ThBrCl (P2$_1$/m), two-dimensional crystal, 1L
functional: r²SCAN+D3(BJ)
cleavage energy: 0.25 J/m2

Pt$_2$MgCa$_2$ (Immm), (100) surface, 6.4 Å thick film
functional: HSE06
calculated energy band gap: 0.00 eV

6H-perovskite Ru$_2$Ba$_3$NaO$_9$, Sb-on-Ru substitution (Sb$_{Ru}$), 1/4 substitution
functional: HSE06
remark: not the ground state
calculated widest gap in the density of states around E$_F$: 1.220 eV
calculated highest occupied to lowest unoccupied eigenvalue gap: 0.157 eV
net spin magnetic moment per cell: 7 μ_B
highest spin moment of any atom: 1.354 μ_B

rutile SnO$_2$ (P4$_2$/mnm), Cu-on-Sn substitution (Cu$_{Sn}$), 1/8 substitution
functional: r²SCAN+rVV10
net spin magnetic moment per cell: 1.033 μ_B
highest spin moment of any atom: 0.631 μ_B

NiCoY$_2$B$_2$N$_2$ (P-4m2), Zn-on-Co substitution (Zn$_{Co}$), 1/4 substitution
functional: PBEsol
average DOS within approximately ±0.4 eV of the Fermi level: 0.355 states/eV per atom

Y$_5$Sb$_3$ (P6$_3$/mcm), In-on-Sb substitution (In$_{Sb}$), 1/12 substitution
functional: HSE03
average DOS within approximately ±0.4 eV of the Fermi level: 0.668 states/eV per atom

NiK$_2$F$_6$ (Fm-3m), (110) surface, 8.6 Å thick film
functional: PBEsol+U
calculated energy band gap: 1.95 eV

ζ′-SnAu$_5$, Fe-on-Sn substitution (Fe$_{Sn}$), 1/4 substitution
functional: r2SCAN
remark: doubtful
energy of substitution: 0.63 eV

In$_6$ZnGeN$_8$ (Pm), Cd-on-In substitution (Cd$_{In}$) (site 6 of 6), 1/12 substitution
functional: PBEsol
remark: doubtful: it includes the strain energy of another functional's geometry
energy of substitution: 1.99 eV

Pb$_2$UTeO$_8$ (P2$_1$/c), neutral O-site vacancy (V$_{O}$) (site 3 of 4), 24-atom supercell, referenced to the pure elements
functional: SevenNet-0 (machine-learned potential)
defect formation energy: 3.32 eV

AlNb$_4$C$_2$As (P-6m2), (11-20) surface, 6.4 Å thick film
functional: AM05
average DOS within approximately ±0.2 eV of the Fermi level: 0.665 states/eV per atom

ε-Ag3Sn (Pmmn), (100) surface, 4.8 Å film
functional: r2SCAN
avg. NN distance r$_{NN}$: 2.944 Å
film thickness measured between the outermost atomic centers: 2.596 Å
closest atom–atom distance: 2.935 Å

Sc4In3AlN8 (Pm), neutral Al-on-In antisite (site 2 of 3), 32-atom cell, from the pure elements
functional: PBEsol
defect formation energy: -2.33 eV

Ni$_2$CoTi$_2$Si$_{10}$ (R-3m), neutral Ni-site vacancy (V$_{Ni}$), cell size N$_{atoms}$ = 45
functional: GAM
average DOS within approximately ±0.4 eV of the Fermi level: 0.334 states/eV per atom

Pt$_2$MnSc (I4/mmm), (100) surface, 6.1 Å thick film
functional: r2SCAN
surface energy γ: 1.64 J/m2

CrMo (Cmmm), (010) surface, 8.5 Å thick film
functional: TASK
vacuum work function: 4.24 eV

Co2WSiGe (Cmcm)
functional: WC
average DOS within approximately ±0.4 eV of the Fermi level: 0.819 states/eV per atom
enthalpy of mixing ΔH$_{mix}$ from the I4/mmm end members Co$_2$WSi$_2$ and Co$_2$WGe$_2$: 9.415 meV atom⁻¹

Rb2PdO2 (Cmc21), (010) surface, 16.8 Å film
functional: PBEsol
surface energy γ: 0.57 J/m2

Lu$_4$Sr$_3$O$_9$ (R3), neutral Lu-on-Sr antisite (Lu$_{Sr}$) (site 1 of 3), 32-atom supercell, referenced to the pure elements
functional: WC
remark: doubtful: it includes the strain energy of another functional's geometry
defect formation energy: 1.25 eV

EuPdP (P63/mmc)
functional: r2SCAN
volume: 20.6 Å^3/atom

Al$_9$NbTi$_2$ (C2/m)
functional: r2SCAN
average DOS within approximately ±0.4 eV of the Fermi level: 0.331 states/eV per atom

Fr2Na3Br5 (C2/m), (010) surface, 9.3 Å film
functional: HSE06
avg. NN distance r$_{NN}$: 2.976 Å
film thickness measured between the outermost atomic centers: 7.680 Å
closest atom–atom distance: 2.763 Å

Hf2ZrNi2Si3 (C2/m), Ga substituting for Si (next to 1 Hf, 3 Ni, 1 Si and 4 Zr), 16.7% Ga
functional: WC
average DOS within approximately ±0.4 eV of the Fermi level: 0.603 states/eV per atom

Sc3SiN (P4/mbm), (100) surface, 6.0 Å film
functional: HSE06
vacuum work function: 2.65 eV

Al$_2$AgAu$_2$Ca (P-3m1)
functional: PBEsol
bulk modulus K: 73 GPa

Heusler AlNi$_2$Sc, Zn-on-Ni substitution (Zn$_{Ni}$), 1/16 substitution
functional: PBEsol
average DOS within approximately ±0.4 eV of the Fermi level: 0.602 states/eV per atom

AlGa$_2$N$_3$ (P-4m2), C-on-N substitution (C$_{N}$) (site 1 of 3), 1/24 substitution
functional: PBEsol
remark: doubtful
net spin magnetic moment per cell: 0.333 μ_B
highest spin moment of any atom: 0.119 μ_B

MnMoNbTa (F-43m), (110) surface, 8.8 Å thick film
functional: r2SCAN
avg. NN distance r$_{NN}$: 2.611 Å
film thickness measured between the outermost atomic centers: 6.677 Å
closest atom–atom distance: 2.535 Å

Ag$_3$CsSe$_2$ (C2/m)
functional: sX-LDA
calculated direct gap E$_g$,dir: 0.863 eV

ScIn3Si4O14 (R-3m)
functional: r2SCAN
Debye temperature Θ$_D$ from the average sound velocity: 719.8 K

InNb$_8$ (I4/mmm), (110) surface, 20.8 Å thick film
functional: HSE06
vacuum work function: 4.54 eV

ZrHf$_2$C$_3$ (I4/mmm), (110) surface, 9.3 Å thick film
functional: r2SCAN
surface energy γ: 1.84 J/m2